Computed values

compound	space group	system	functional	magnetic moment [μB per atom]
CrPSe4	C2/m	-	vdW-DF-C09	0.40
Ni2PtFe3	P3m1	on the lattice of Ru3PtNi2	HISS	1.91